{"compound": "Al5P2As2Sb", "space_group": "I-4m2", "method": "PET-OMAD-S (machine-learned potential)", "Voigt–Reuss–Hill shear modulus [GPa]": 35.42, "VRH-averaged elastic modulus E [GPa]": 90.77, "C11 [GPa]": 119.1, "C12 [GPa]": 34.68, "C13 [GPa]": 53.17, "C33 [GPa]": 102.0}
{"compound": "PtRbO6Br", "space_group": "P312", "method": "DFT-PBEsol", "Voigt–Reuss–Hill shear modulus [GPa]": 27.51, "VRH-averaged elastic modulus E [GPa]": 71.33, "C11 [GPa]": 171.1, "C12 [GPa]": 79.33, "C13 [GPa]": 18.28}
{"compound": "Ti3VCN3", "space_group": "R3m", "method": "PET-MAD-S 1.6 (machine-learned potential)", "Voigt–Reuss–Hill shear modulus [GPa]": 154.1, "VRH-averaged elastic modulus E [GPa]": 385.5, "C11 [GPa]": 450.1, "C12 [GPa]": 147.0, "C13 [GPa]": 175.3, "C33 [GPa]": 424.7}
{"compound": "BaAgAuGa2 intermetallic", "space_group": "Imm2", "method": "PET-OMat-S (machine-learned potential)", "Voigt–Reuss–Hill shear modulus [GPa]": 14.46, "VRH-averaged elastic modulus E [GPa]": 39.73, "Voigt-Reuss-Hill Poisson ratio ν_VRH": 0.374, "polycrystalline longitudinal sound velocity [km/s]": 2.994, "transverse wave speed cT in a polycrystalline solid [km/s]": 1.344, "θD from the mean sound velocity [K]": 156.2}
{"compound": "In2Al3Sb5 (indium aluminum antimonide)", "space_group": "Imm2", "method": "PET-MAD-S 1.6 (machine-learned potential)", "Voigt–Reuss–Hill shear modulus [GPa]": 23.38, "VRH-averaged elastic modulus E [GPa]": 60.20, "Voigt-Reuss-Hill Poisson ratio ν_VRH": 0.287, "empirical-model Hv [GPa]": 3.531, "polycrystalline longitudinal sound velocity [km/s]": 4.024, "transverse wave speed cT in a polycrystalline solid [km/s]": 2.198}
{"compound": "SnPbHf2O6 (tin lead hafnium oxide)", "space_group": "R3m", "method": "DFT-PBEsol", "Voigt–Reuss–Hill shear modulus [GPa]": 59.03, "VRH-averaged elastic modulus E [GPa]": 154.4, "maximum zone-centre vibrational frequency of the computational cell [cm^-1]": 800.4, "mixing energy relative to PbHfO3 and SnHfO3 in the R3c structure [meV per atom]": 3.759, "Voigt-Reuss-Hill Poisson ratio ν_VRH": 0.308, "polycrystalline longitudinal sound velocity [km/s]": 4.842}
{"compound": "Nb2Mn3Ge (niobium manganese germanide)", "space_group": "R-3m", "method": "MACE-MPA-0 (machine-learned potential)", "Voigt–Reuss–Hill shear modulus [GPa]": 64.76, "VRH-averaged elastic modulus E [GPa]": 172.4, "C11 [GPa]": 278.9, "C12 [GPa]": 150.4, "C13 [GPa]": 104.4, "C33 [GPa]": 263.2}
{"compound": "Mg2Cd3ZnTe6 (magnesium cadmium zinc telluride)", "space_group": "C222", "method": "PET-OMAD-S (machine-learned potential)", "Voigt–Reuss–Hill shear modulus [GPa]": 13.82, "VRH-averaged elastic modulus E [GPa]": 37.12, "Voigt-Reuss-Hill Poisson ratio ν_VRH": 0.343, "polycrystalline longitudinal sound velocity [km/s]": 3.356, "transverse wave speed cT in a polycrystalline solid [km/s]": 1.642, "θD from the mean sound velocity [K]": 171.4}
{"compound": "Rb2CaCd2Te4 (rubidium calcium cadmium telluride)", "space_group": "C2/m", "method": "MACE-MPA-0 (machine-learned potential)", "Voigt–Reuss–Hill shear modulus [GPa]": 9.70, "VRH-averaged elastic modulus E [GPa]": 24.31, "Voigt-Reuss-Hill Poisson ratio ν_VRH": 0.254, "polycrystalline longitudinal sound velocity [km/s]": 2.531, "transverse wave speed cT in a polycrystalline solid [km/s]": 1.454, "θD from the mean sound velocity [K]": 142.9}
{"compound": "HfCuSn intermetallic", "space_group": "F-43m", "method": "PET-OMat-S (machine-learned potential)", "Voigt–Reuss–Hill shear modulus [GPa]": 51.63, "VRH-averaged elastic modulus E [GPa]": 132.7, "C11 [GPa]": 175.7, "C12 [GPa]": 66.62, "C44 [GPa]": 49.78, "Voigt-Reuss-Hill Poisson ratio ν_VRH": 0.285}
{"compound": "In3TeSeS", "space_group": "P3m1", "method": "DFT-PBEsol", "Voigt–Reuss–Hill shear modulus [GPa]": 14.19, "VRH-averaged elastic modulus E [GPa]": 39.09, "C11 [GPa]": 73.79, "C12 [GPa]": 48.24, "C13 [GPa]": 43.38, "C33 [GPa]": 63.55}
{"compound": "InAl2Sb3", "space_group": "Pmn21", "method": "DFT-r2SCAN", "Voigt–Reuss–Hill shear modulus [GPa]": 28.85, "VRH-averaged elastic modulus E [GPa]": 72.93, "Voigt-Reuss-Hill Poisson ratio ν_VRH": 0.264, "empirical-model Hv [GPa]": 4.356, "polycrystalline longitudinal sound velocity [km/s]": 4.365}
{"compound": "PdZn2", "space_group": "P4/mmm", "method": "PET-MAD-S 1.6 (machine-learned potential)", "Voigt–Reuss–Hill shear modulus [GPa]": 40.37, "VRH-averaged elastic modulus E [GPa]": 106.0, "maximum zone-centre vibrational frequency of the computational cell [cm^-1]": 276.2, "Voigt-Reuss-Hill Poisson ratio ν_VRH": 0.313, "polycrystalline longitudinal sound velocity [km/s]": 4.397, "transverse wave speed cT in a polycrystalline solid [km/s]": 2.296}
{"compound": "Sc2HgSe2Te2", "space_group": "C2", "method": "PET-OMat-S (machine-learned potential)", "Voigt–Reuss–Hill shear modulus [GPa]": 6.78, "VRH-averaged elastic modulus E [GPa]": 17.93, "Voigt-Reuss-Hill Poisson ratio ν_VRH": 0.323, "polycrystalline longitudinal sound velocity [km/s]": 2.310, "transverse wave speed cT in a polycrystalline solid [km/s]": 1.182, "θD from the mean sound velocity [K]": 121.2}
{"compound": "Au2GeSSe2", "space_group": "Cmc21", "method": "PET-OMat-S (machine-learned potential)", "remark": "doubtful: it relaxed to a cell whose proportions differ from the given one's by over 8%", "Voigt–Reuss–Hill shear modulus [GPa]": 4.74, "VRH-averaged elastic modulus E [GPa]": 11.47, "Voigt-Reuss-Hill Poisson ratio ν_VRH": 0.209, "polycrystalline longitudinal sound velocity [km/s]": 1.482, "transverse wave speed cT in a polycrystalline solid [km/s]": 0.899, "θD from the mean sound velocity [K]": 94.18}
{"compound": "Ba2GaTaO6 (barium gallium tantalum oxide)", "space_group": "Fm-3m", "method": "DFT-PBEsol", "Voigt–Reuss–Hill shear modulus [GPa]": 91.12, "VRH-averaged elastic modulus E [GPa]": 231.8, "C11 [GPa]": 257.5, "C12 [GPa]": 125.2, "C44 [GPa]": 112.9}
{"compound": "Zr4PdPtSi4 (zirconium palladium platinum silicide)", "space_group": "C2/m", "method": "PET-OMat-S (machine-learned potential)", "Voigt–Reuss–Hill shear modulus [GPa]": 87.12, "VRH-averaged elastic modulus E [GPa]": 217.8, "maximum zone-centre vibrational frequency of the computational cell [cm^-1]": 416.2, "mixing energy relative to Zr2PtSi2 and Zr2PdSi2 in the Immm structure [meV per atom]": -0.217, "Voigt-Reuss-Hill Poisson ratio ν_VRH": 0.250, "polycrystalline longitudinal sound velocity [km/s]": 5.885}
{"compound": "Mo2Zn intermetallic", "space_group": "P-3m1", "method": "SevenNet-l3i5 (machine-learned potential)", "Voigt–Reuss–Hill shear modulus [GPa]": 35.82, "VRH-averaged elastic modulus E [GPa]": 100.8, "C11 [GPa]": 228.6, "C12 [GPa]": 135.5, "C13 [GPa]": 156.9, "C33 [GPa]": 293.0}
{"compound": "Mo4Cr intermetallic", "space_group": "I4/m", "method": "SevenNet-l3i5 (machine-learned potential)", "Voigt–Reuss–Hill shear modulus [GPa]": 39.19, "VRH-averaged elastic modulus E [GPa]": 111.4, "C11 [GPa]": 285.8, "C12 [GPa]": 211.0, "C13 [GPa]": 202.8, "C33 [GPa]": 314.6}
{"compound": "MgLu2GeO6", "space_group": "R3", "method": "SevenNet-0+D3(BJ) (machine-learned potential)", "Voigt–Reuss–Hill shear modulus [GPa]": 73.07, "VRH-averaged elastic modulus E [GPa]": 185.2, "C11 [GPa]": 292.6, "C12 [GPa]": 139.9, "C13 [GPa]": 72.81, "C33 [GPa]": 144.8}
{"compound": "SnGe3Si2N8", "space_group": "R3m", "method": "PET-OMat-S (machine-learned potential)", "Voigt–Reuss–Hill shear modulus [GPa]": 154.1, "VRH-averaged elastic modulus E [GPa]": 376.1, "C11 [GPa]": 472.8, "C12 [GPa]": 130.9, "C13 [GPa]": 72.07, "C33 [GPa]": 520.2}
{"compound": "Ga3AlAs2Bi2", "space_group": "P3m1", "method": "PET-OMat-S (machine-learned potential)", "Voigt–Reuss–Hill shear modulus [GPa]": 23.12, "VRH-averaged elastic modulus E [GPa]": 59.11, "C11 [GPa]": 76.50, "C12 [GPa]": 32.84, "C13 [GPa]": 24.31, "C33 [GPa]": 84.34}
{"compound": "magnesium germanium nitride", "space_group": "R-3m", "method": "PET-OMAD-S (machine-learned potential)", "Voigt–Reuss–Hill shear modulus [GPa]": 152.6, "VRH-averaged elastic modulus E [GPa]": 362.1, "maximum zone-centre vibrational frequency of the computational cell [cm^-1]": 675.7, "Voigt-Reuss-Hill Poisson ratio ν_VRH": 0.186, "polycrystalline longitudinal sound velocity [km/s]": 8.497, "transverse wave speed cT in a polycrystalline solid [km/s]": 5.275}
{"compound": "GaNbO4", "space_group": "F-43m", "method": "WC", "Voigt–Reuss–Hill shear modulus [GPa]": 16.07, "VRH-averaged elastic modulus E [GPa]": 45.42, "C11 [GPa]": 100.0, "C12 [GPa]": 80.11, "C44 [GPa]": 22.14}